{"compound": "N2H4* → 2 NH2* on Cl-precovered Ru(0001) (5.9 Cl/nm²)", "system": "1.02 nm² surface supercell", "method": "harmonic transition-state theory on RPBE//rev-vdW-DF2", "remark": "any barrier to entering the layer is left out", "log10 of the reaction probability per collision from the gas (300 °C, if the layer doesn't block it)": -1.3}
{"compound": "reaction HI* → H* + I* on Rh(111) precovered with 1.9 (MeCp) per nm²", "system": "1.57 nm² surface supercell", "method": "harmonic transition-state theory on optB88-vdW//rev-vdW-DF2", "remark": "the same calculation in rev-vdW-DF2 missed its lab check on clean surfaces' barriers; any barrier to entering the layer is left out; the saddle is mainly another motion than the bond's breaking", "log10 of the reaction probability per collision from the gas (300 °C, if the layer doesn't block it)": 0.0}